Relaxed structures from a DFT study of the gas-phase silylation Rh(hfac)(CO)2 + SiHCl3 → Rh(SiCl3)(CO)2 + Hhfac; Hhfac: hexafluoroacetylacetone (enol), hfac: hexafluoroacetylacetonate

They can include metastable forms and fragments. Learned potentials proposed many of the starting structures.

An intermediate (7 C, 3 Cl, 6 F, 2 H, 4 O, 1 Rh and 1 Si atoms, singlet), relaxed in ωB97X-D3(BJ):
24
pbc="F F F"
Rh 0.493 0.928 -1.083
C 1.046 1.091 -2.862
O 1.385 1.135 -3.941
C -1.413 1.779 -1.32
O -2.421 2.264 -1.44
O -0.331 -1.083 -1.357
C -0.609 -1.837 -0.403
C -0.582 -1.563 0.98
H -0.859 -2.355 1.669
C -0.246 -0.318 1.511
O 0.111 0.743 0.927
C -0.318 -0.123 3.044
F -1.23 0.818 3.336
F 0.869 0.28 3.513
F -0.662 -1.246 3.693
C -1.054 -3.251 -0.861
F -2.152 -3.155 -1.627
F -1.338 -4.067 0.167
F -0.083 -3.822 -1.587
Cl 2.776 2.6 1.111
Si 1.607 2.847 -0.535
H 1.931 0.396 -0.843
Cl 0.267 4.333 -0.083
Cl 2.814 3.605 -2.006
